DFT results

| crystal | symmetry | case | functional | remark | result |
|---|---|---|---|---|---|
| atomic H adsorbed on Ru(0001) precovered with 1.3 chd per nm² | - | 1.59 nm² cell, chd: 1,3-cyclohexadiene | rev-vdW-DF2 | this method missed its lab check on clean surfaces; the search may have missed a lower arrangement of the layer | formation energy relative to H2(g) -0.60 eV |
| amorphous In-Ga-O with In:Ga = 1:5 | - | Ga atom (bonded to 4 O; to 5 O without the defect; 2.36 Å from the defect) at an O vacancy holding one H (charge +1; as H on metal; the missing O was bonded to 1 In and 3 Ga; nearest metals Ga at 2.0 Å, In at 2.3 Å, Ga at 2.4 Å, Ga at 2.9 Å and In at 3.6 Å) | r2SCAN | not checked against measurements; a learned potential made the glass; without the cell's charged background, about 0.2 eV higher per unit of positive charge; with the core hole its sign may differ | Ga 1s binding energy shift in the initial-state approximation, relative to the Ga mean in the pristine film 0.40 eV; Ga 1s binding energy shift in the initial-state approximation, relative to the same atom without the defect 0.26 eV |
| otherwise clean GaAs(001)-β2(2×4) | - | reaction AsH2* + H* → AsH* + H2(g) (elimination from an adsorbed fragment; the group's H leaves with the other site's H) at a threefold atom at the trench's edge and the dimer atom that it bears (Ga-AsH2 and As-H), 2.55 nm² cell | rev-vdW-DF2//r²SCAN+rVV10 | not checked against measurements | ΔE‡ 1.59 eV |
| P-doped silica glass (PSG, atomic P/Si = 1/8, Si32P4O74 supercell) | - | reaction Si-O + H2O → Si-OH + H-O of one molecule with one Si-O bond, attack on Si bonded to 4 O, cleaving one typical 1.62 Å bond to O that bridges 2 Si at 148° | r²SCAN+rVV10 | the glass is a bond-switching model | zero-point contribution to the precursor-state energy (referenced to the gas-phase molecule and pristine glass) 0.10 eV; transition-state ΔZPE with respect to the free molecule and the bare glass 0.02 eV; ZPE correction to the reaction energy (from the gas-phase molecule and pristine glass) 0.10 eV |
| amorphous In-Ga-O with In:Ga = 3:1 | - | In atom (bonded to 5 O; to 6 O without the defect; 2.97 Å from the defect) at an O vacancy holding two H (charge +2; as one H on metal and a hydroxyl; the missing O was bonded to 3 In; nearest metals In at 1.8 Å, In at 2.2 Å, In at 2.3 Å, In at 3.7 Å and In at 3.7 Å) | HSE06 on r²SCAN geometries | such values missed their lab check, which had only other elements; a learned potential made the glass | ¹¹⁵In C_Q 247 MHz |
| Y2O3(111) (bixbyite, Ia-3, fluorinated surface, 3.1 F/nm²) | - | reaction Y* + F* + Sn(acac)2(g) → Y(acac)* + SnF(acac)(g) at a top Y atom (originally bonded to 3 O and 3 F), lateral cell area of 1.94 nm² | ωB97M-V//r²SCAN+rVV10 | not checked against measurements; a state may be metastable | reaction energy of the ligand's uptake 0.05 eV |
| EtCpH* → EtCp* + H* on the Ir(211) surface | - | EtCpH: 1-ethylcyclopentadiene | harmonic transition-state theory on r²SCAN+rVV10//rev-vdW-DF2 | the same calculation in rev-vdW-DF2 missed its lab check on barriers | decadic logarithm of the forward rate coefficient in s⁻¹ at 200 °C 6.9; decadic logarithm of the forward rate coefficient in s⁻¹ at 300 °C 8.0; decadic logarithm of the forward rate coefficient in s⁻¹ at 400 °C 8.8; log10 of the reverse rate constant in s⁻¹ at 300 °C, per site at unit coverages 3.4; log10 of the fraction of gas-phase collisions with the surface that lead to reaction at 300 °C 0.0 |
| WS2 | - | sulfur recoil atom, 2H polytype, bonded to 3 W, 150-atom cell at 0 K, at r2SCAN+rVV10's lattice, kicked about 3° off the line of one of its bonds, towards that neighbour, 3° from pointing at a bonded neighbour, 47° from the c axis, on a line that passes 0.1 Å from the W atom 2.4 Å ahead, one trajectory after a recoil of 17.2 eV | r²SCAN molecular dynamics | - | time to peak potential energy 11.9 fs; displacement of the primary knock-on atom from its lattice site at maximum potential energy 0.88 angstrom; closest approach between any two sulfur atoms in the cell 1.76 angstrom; minimum S–W distance reached in the cell 1.58 angstrom; closest approach between any two tungsten atoms in the cell 2.54 angstrom |
| amorphous In-Ga-Zn oxide (In:Ga:Zn = 1:3:6) | - | Zn atom (bonded to 4 O; 3.45 Å from the defect) at an O vacancy holding one H (charge -1; as H on metal; the missing O was bonded to 1 Ga and 3 Zn; nearest metals Ga at 1.8 Å, Zn at 1.9 Å, Zn at 2.2 Å, Zn at 2.6 Å and Zn at 3.3 Å) | r2SCAN | not checked against measurements; a learned potential made the glass; metals trap two of the electrons, and in HSE06 such forms are almost never as stable as charge +1; without the cell's charged background, about 0.2 eV higher per unit of positive charge; with the core hole its sign may differ | Zn 1s binding energy shift in the initial-state approximation, relative to the Zn mean in the pristine film 0.02 eV; Zn 1s binding energy shift in the initial-state approximation, relative to the same atom without the defect 0.10 eV |
| the reaction CCCC* → 2 C2* on Ru/Si-terminated CsCl-type RuSi(110) | - | - | harmonic transition-state theory on rev-vdW-DF2 | this method missed its lab check on barriers; the surface itself rearranges | decadic logarithm of the forward rate coefficient in s⁻¹ at 200 °C 0.8; decadic logarithm of the forward rate coefficient in s⁻¹ at 300 °C 3.0; decadic logarithm of the forward rate coefficient in s⁻¹ at 400 °C 4.5 |
| amorphous In-Ga-Zn oxide (In:Ga:Zn = 1:2:1) | - | O atom (bonded to 2 Ga and 1 Zn; 2.84 Å from the defect) at an O vacancy holding two H (charge +2; as one H on metal and a hydroxyl; the missing O was bonded to 1 In, 2 Ga and 1 Zn; nearest metals Zn at 1.8 Å, In at 2.0 Å, Ga at 2.4 Å, Ga at 2.8 Å and Ga at 3.2 Å) | HSE06 on r²SCAN geometries | such values missed their lab check; a learned potential made the glass; includes a lasting rearrangement of the glass | nuclear quadrupole coupling constant C_Q of ¹⁷O 5.92 MHz |
| Cl at the Rh(111)/3C-SiC(111) coincidence interface with Si-terminated SiC | - | one solute per 0.75 nm² of interface, lattice-matched at 4:3 surface cells with a 30° twist, mismatch strain of 0.7% and 0.7% taken up by SiC | PBEsol | the same calculation in r2SCAN missed its lab check; an idealized interface, with no sites tried inside the SiC; the conductor would break within itself first; includes a transfer of charge that parted faces wouldn't have | Rice-Wang embrittlement energy per solute atom, signed negative for embrittlers and positive for cohesion enhancers, solute ending up on the SiC fracture surface -5.02 eV |
| clean Mo(110) | - | reaction MoOCl4 → MoCl4* + O* at a full inhibitor layer of butylphosphonic acid (bound by BuPO3H2 → PC4H10O3* + ½ H2; 5.9 per nm²), A = 1.54 nm², P = 10 Pa | transition-state theory on r²SCAN+rVV10 | not checked against measurements; each molecule is taken to wait as the bound ion; from a constrained structure, not a true saddle; its electronic state is in doubt; other bonds change too; the adsorbed precursor is ionized, so this holds only at about one per cell; the final products' energy is unknown; the inhibitors move aside, over an unknown barrier; the top may be a constrained point on the way into the layer; with estimated vibrations | log10 of net reaction events per site per second at 250 °C, disregarding competing reactions -67.4; log10 of net reaction events per site per second at 400 °C, disregarding competing reactions -49.7; log10 of net reaction events per site per second at 550 °C, disregarding competing reactions -39.9 |
| Ruddlesden-Popper Ca3Zr2O7 | - | stress-free, space group Cmc21, the ideal Ruddlesden-Popper cell's axes a ≤ b | PBEsol | not checked against measurements | mean angle subtended at a shared anion by adjacent octahedral cations 145.6 degrees; maximum absolute deviation of the lattice angles α, β, γ from 90° 1.7 degrees |
| Pb segregated at the Σ9 (221)[1-10] symmetric tilt grain boundary in fcc Au | - | replacing gold 1.8 Å from the grain-boundary plane, one solute atom for every 0.77 nm² | r2SCAN | this method missed its lab check | segregation energy relative to a substitutional site in bulk Au (negative = favorable segregation) -0.34 eV |
| amorphous In-Ga-Zn-O (In:Ga:Zn = 3:1:1) | - | In atom (with a share of the trapped electrons; neighbours O at 2.13, 2.14, 2.18 and 2.22 Å; nearest metal In at 3.24 Å; 1.91 Å from the defect) at an O vacancy (charge 0; the missing O was bonded to 3 In; nearest metals In at 1.9 Å, In at 1.9 Å, In at 2.0 Å, Ga at 3.5 Å and In at 3.8 Å) | r2SCAN | such values missed their lab check, which had only other elements; a learned potential made the glass | ¹¹⁵In C_Q 165 MHz; asymmetry ηQ of the quadrupole coupling tensor 0.56 |
| reaction in which OH⁻ cleaves the B–F bond of [B(OH)2F-F]⁻ dissolved in water | - | microsolvated by 3 additional H2O, c(etchant) = 1 mol/L, dissociative path | LC-ωPBE-D3(BJ)/SMD//B3LYP-D4 | this method missed its lab check; continuum solvation is poor at so high a charge | Gibbs free energy of the reactant complex relative to the separated reactants at 25 °C 37.9 kJ/mol; Gibbs energy of the first transition state relative to the separated reactants (B-F breaks, 25 °C) 73.6 kJ/mol; Gibbs free energy of the intermediate (bond cleaved, nothing in its place) relative to the separated reactants at 25 °C 43.4 kJ/mol; ΔG(separated reactants → TS2) for B–O bond formation with transfer of H at 25 °C 86.3 kJ/mol; ΔGPC relative to isolated reactants (T = 25 °C) 3.4 kJ/mol |
| amorphous Si3N4 with 4.3 NH2 and 4.3 NH per nm² | - | reaction N-H* + Mo(NtBu)2(NMe2)2 → N-Mo(NtBu)2(NMe2)* + HNMe2 (Mo(NtBu)2(NMe2)2 = bis(tert-butylimido)bis(dimethylamido)molybdenum), 2.33 nm² cell, gas at 10 Pa | transition-state theory on r²SCAN+rVV10 | this method missed its lab check on sticking probabilities; its edge-sharing tetrahedra may be unusually reactive; one patch of a glass that a learned potential made; the slab has a lower form | log10 of net reaction events per site per second at 150 °C, disregarding competing reactions -0.4; log10 of net reaction events per site per second at 250 °C, disregarding competing reactions -1.3; log10 of net reaction events per site per second at 350 °C, disregarding competing reactions -1.9; log10 of net reaction events per site per second at 450 °C, disregarding competing reactions -2.4 |
| gaseous IO | - | name: iodine monoxide | PBE0-D3(BJ)//ωB97X-D3(BJ) | - | adiabatic ionization energy 9.75 eV |
| dimerized Ge(100)-(2×1) slab with one Ge–OH and one Ge–H bond per dimer (all Ge–OH on the same side of the row) | - | band of the umbrella of CH3 bonded to N (6 modes per cell) at the reacting site after the step O-H* + Hf(NMe2)4 → O-Hf(NMe2)3* + HNMe2, lateral cell size 1.3 nm² | PBEsol | not checked against measurements; the product may have lower forms; rough, from few k-points | total in-plane IR intensity per cell (both components added) 22 km/mol |
| alpha-quartz SiO2 | P3221, no. 154 | Ga-for-Si substitution, charge -1, atom: O with 1 Si at 1.58 Å and 1 Ga at 1.82 Å, 1.8 Å from the defect | r²SCAN ΔSCF | such values missed their lab check | O 1s core-electron binding energy shift (ΔCEBE) relative to the pristine lattice -2.35 eV; O 1s BE shift due to initial-state effects, relative to the perfect lattice -1.94 eV; final-state term of the O 1s CLS (referenced to the defect-free bulk) -0.41 eV |
| surface reaction AlCl* ⟶ Al* + Cl* on the Al/Ir-terminated IrAl(110) slab | - | - | RPBE//rev-vdW-DF2 | this method puts whole depositions too far uphill | ΔE of reaction with adsorbates at infinite separation 1.39 eV |
| clean W(110) | - | reaction HfCp(NMe2)3 → C11H22HfN3* + H* (by C-H scission; HfCp(NMe2)3 = (cyclopentadienyl)tris(dimethylamido)hafnium) at a full inhibitor layer of benzaldehyde (bound by benzaldehyde → C7H5O* + ½ H2; 2.0 per nm²), A = 1.48 nm², P = 10 Pa | transition-state theory on rev-vdW-DF2//r²SCAN+rVV10 | not checked against measurements; an unconfirmed saddle; with estimated vibrations | Arrhenius activation energy referenced to the adsorbed state at 250 °C 0.79 eV; log10 of the rate constant from the adsorbed state in s⁻¹ at 250 °C 0.6; log10 of the reaction probability at 250 °C -11.9 |
| Y–Zr pair (neutral atoms, isolated) | - | lowest unrestricted SCF solution located | scalar-relativistic r²SCAN | - | net number of unpaired electrons at 0.3 Å 1; net number of unpaired electrons at 0.35 Å 1; net number of unpaired electrons at 0.4 Å 1; net number of unpaired electrons at 0.45 Å 1; net number of unpaired electrons at 0.5 Å 1; net number of unpaired electrons at 0.6 Å 1 |